Simulation summary

When TaV2Al intermetallic (P4/mmm, #123) is calculated with r²SCAN, the field gradient Vzz (Ta) is -16.2 ×10²¹ V/m², the field gradient's asymmetry (Ta) is 0.00, the quadrupole coupling size (Ta) is 1239 MHz, the highest NQR line (Ta) is 266 MHz, the field gradient Vzz (V) is -2.85 ×10²¹ V/m² and the field gradient's asymmetry (V) is 0.90.
When BaCu3 intermetallic (R-3m, #166) is calculated with r²SCAN, the field gradient Vzz (Ba) is -14.9 ×10²¹ V/m², the field gradient's asymmetry (Ba) is 0.00, the quadrupole coupling size (Ba) is 85.0 MHz and the highest NQR line (Ba) is 42.5 MHz.
When Sr2Pt4ZnGa3 intermetallic (P-4m2, #115) is calculated with r²SCAN, the field gradient Vzz (Sr) is -1.25 ×10²¹ V/m², the field gradient's asymmetry (Sr) is 0.83, the quadrupole coupling size (Sr) is 9.19 MHz, the highest NQR line (Sr) is 1.44 MHz, the field gradient Vzz (Zn) is 2.65 ×10²¹ V/m² and the field gradient's asymmetry (Zn) is 0.00.
We ran r²SCAN+U+rVV10 on lead vanadium chloride (Pb2VCl6) (R-3, #148) and found that its field gradient Vzz (Pb) is 5.54 ×10²¹ V/m², its field gradient's asymmetry (Pb) is 0.00, its field gradient Vzz (V) is -0.087 ×10²¹ V/m², its field gradient's asymmetry (V) is 0.00, its quadrupole coupling size (V) is 0.110 MHz and its highest NQR line (V) is 0.023 MHz.
We ran r²SCAN on Nb2MnCo3 intermetallic (R-3m, #166) and found that its field gradient Vzz (Nb) is -1.62 ×10²¹ V/m², its field gradient's asymmetry (Nb) is 0.50, its quadrupole coupling size (Nb) is 12.6 MHz, its highest NQR line (Nb) is 2.05 MHz, its field gradient Vzz (Mn) is -2.04 ×10²¹ V/m² and its field gradient's asymmetry (Mn) is 0.09.
We ran r²SCAN+rVV10 on CuGaI2Br2 (C2) and found that its field gradient Vzz (Cu) is 0.75 ×10²¹ V/m², its field gradient's asymmetry (Cu) is 0.03, its quadrupole coupling size (Cu) is 4.00 MHz, its highest NQR line (Cu) is 2.00 MHz, its field gradient Vzz (Ga) is -0.94 ×10²¹ V/m² and its field gradient's asymmetry (Ga) is 0.07.
When NaCsSeF6 (P312, #149) is calculated with r²SCAN, the field gradient Vzz (Cs) is -7.33 ×10²¹ V/m², the field gradient's asymmetry (Cs) is 0.00, the quadrupole coupling size (Cs) is 0.608 MHz, the highest NQR line (Cs) is 0.130 MHz, the field gradient Vzz (Na) is 0.74 ×10²¹ V/m² and the field gradient's asymmetry (Na) is 0.00.
We ran r²SCAN+rVV10 on YTlSeS (P63mc, #186) and found that its field gradient Vzz (S) is 0.69 ×10²¹ V/m², its field gradient's asymmetry (S) is 0.00, its quadrupole coupling size (S) is 1.16 MHz and its highest NQR line (S) is 0.580 MHz.
When Ba4Pt3 intermetallic (I-43d, #220) is calculated with r²SCAN, the field gradient Vzz (Ba) is -3.31 ×10²¹ V/m², the field gradient's asymmetry (Ba) is 0.00, the quadrupole coupling size (Ba) is 18.9 MHz and the highest NQR line (Ba) is 9.45 MHz.
We ran r²SCAN on francium rubidium fluoride (Fr3RbF4) (Cmmm, #65) and found that its field gradient Vzz (Rb) is 1.50 ×10²¹ V/m², its field gradient's asymmetry (Rb) is 0.42, its quadrupole coupling size (Rb) is 4.85 MHz and its highest NQR line (Rb) is 2.49 MHz.
We ran r²SCAN on yttrium nickel germanide (Y2Ni3Ge) (R-3m, #166) and found that its field gradient Vzz (Y) is 0.68 ×10²¹ V/m², its field gradient's asymmetry (Y) is 0.00, its field gradient Vzz (Ni) is -1.39 ×10²¹ V/m², its field gradient's asymmetry (Ni) is 0.87, its quadrupole coupling size (Ni) is 5.46 MHz and its highest NQR line (Ni) is 3.05 MHz.
We ran r²SCAN on sodium magnesium mercury fluoride (NaMgHgF5) (C2/c, #15) and found that its field gradient Vzz (Na) is 1.20 ×10²¹ V/m², its field gradient's asymmetry (Na) is 0.41, its quadrupole coupling size (Na) is 3.02 MHz, its highest NQR line (Na) is 1.55 MHz, its field gradient Vzz (Mg) is 0.70 ×10²¹ V/m² and its field gradient's asymmetry (Mg) is 0.57.
We ran r²SCAN on ScRhAl2 intermetallic (Cmcm, #63) and found that its field gradient Vzz (Sc) is -4.12 ×10²¹ V/m², its field gradient's asymmetry (Sc) is 0.76, its quadrupole coupling size (Sc) is 21.9 MHz, its highest NQR line (Sc) is 4.40 MHz, its field gradient Vzz (Rh) is -4.33 ×10²¹ V/m² and its field gradient's asymmetry (Rh) is 0.81.
We ran r²SCAN on silver aluminum fluoride (Ag2AlF5) (Cmcm, #63) and found that its field gradient Vzz (Ag) is 7.11 ×10²¹ V/m², its field gradient's asymmetry (Ag) is 0.72, its field gradient Vzz (Al) is 1.83 ×10²¹ V/m², its field gradient's asymmetry (Al) is 0.35, its quadrupole coupling size (Al) is 6.50 MHz and its highest NQR line (Al) is 1.90 MHz.
When Y2Ni2Pd intermetallic (Immm, #71) is calculated with r²SCAN, the field gradient Vzz (Pd) is 11.3 ×10²¹ V/m², the field gradient's asymmetry (Pd) is 0.42, the quadrupole coupling size (Pd) is 180 MHz and the highest NQR line (Pd) is 52.4 MHz.
We ran r²SCAN on Ba6Ga5O (R-3c) and found that its field gradient Vzz (Ba) is -6.04 ×10²¹ V/m², its field gradient's asymmetry (Ba) is 0.46, its quadrupole coupling size (Ba) is 34.5 MHz, its highest NQR line (Ba) is 17.8 MHz, its field gradient Vzz (O) is 0.63 ×10²¹ V/m² and its field gradient's asymmetry (O) is 0.00.
When lithium manganese hafnium oxide (Li4MnHfO6) (C2, #5) is calculated with r²SCAN+U, the field gradient Vzz (Mn) is -0.59 ×10²¹ V/m², the field gradient's asymmetry (Mn) is 0.64, the quadrupole coupling size (Mn) is 4.74 MHz, the highest NQR line (Mn) is 1.33 MHz, the field gradient Vzz (Hf) is 14.1 ×10²¹ V/m² and the field gradient's asymmetry (Hf) is 0.09.
We ran r²SCAN on calcium palladium germanide (Ca2Pd2Ge3) (Cmcm, #63) and found that its field gradient Vzz (Pd) is -3.55 ×10²¹ V/m², its field gradient's asymmetry (Pd) is 0.79, its quadrupole coupling size (Pd) is 56.7 MHz and its highest NQR line (Pd) is 15.5 MHz.
We ran r²SCAN on LaFeAl intermetallic (C2/m, #12) and found that its field gradient Vzz (La) is 11.2 ×10²¹ V/m², its field gradient's asymmetry (La) is 0.29, its quadrupole coupling size (La) is 56.0 MHz, its highest NQR line (La) is 11.9 MHz, its field gradient Vzz (Fe) is 7.94 ×10²¹ V/m² and its field gradient's asymmetry (Fe) is 0.80.
We ran r²SCAN+rVV10 on YCsP2S7 (P21/c, #14) and found that its field gradient Vzz (Cs) is 3.59 ×10²¹ V/m², its field gradient's asymmetry (Cs) is 0.79, its quadrupole coupling size (Cs) is 0.298 MHz, its highest NQR line (Cs) is 0.060 MHz, its field gradient Vzz (Y) is -4.47 ×10²¹ V/m² and its field gradient's asymmetry (Y) is 0.33.
When ordered Sc3GeSe0.5S1.5 (C2/m, #12) is calculated with r²SCAN, the field gradient Vzz (Ge) is -0.99 ×10²¹ V/m², the field gradient's asymmetry (Ge) is 0.40, the quadrupole coupling size (Ge) is 4.68 MHz, the highest NQR line (Ge) is 0.769 MHz, the field gradient Vzz (Se) is 1.83 ×10²¹ V/m² and the field gradient's asymmetry (Se) is 0.63.
We ran r²SCAN+U on actinium iron rhodium oxide (Ac2FeRhO6) (P21/c, #14) and found that its field gradient Vzz (Fe) is 0.36 ×10²¹ V/m², its field gradient's asymmetry (Fe) is 0.34, its field gradient Vzz (Rh) is -0.36 ×10²¹ V/m², its field gradient's asymmetry (Rh) is 0.41, its field gradient Vzz (Ac) is -18.5 ×10²¹ V/m² and its field gradient's asymmetry (Ac) is 0.13.
When potassium zinc chromium selenide (K2Zn2CrSe4) (C2/m, #12) is calculated with r²SCAN+rVV10, the field gradient Vzz (K) is 0.82 ×10²¹ V/m², the field gradient's asymmetry (K) is 0.65, the quadrupole coupling size (K) is 1.20 MHz, the highest NQR line (K) is 0.639 MHz, the field gradient Vzz (Zn) is 2.66 ×10²¹ V/m² and the field gradient's asymmetry (Zn) is 0.89.
We ran r²SCAN+rVV10 on C14H10CdN2O5 (P2/c) and found that its field gradient Vzz (N) is -10.8 ×10²¹ V/m², its field gradient's asymmetry (N) is 0.37, its quadrupole coupling size (N) is 5.34 MHz, its highest NQR line (N) is 4.50 MHz, its field gradient Vzz (Cd) is -8.52 ×10²¹ V/m² and its field gradient's asymmetry (Cd) is 0.32.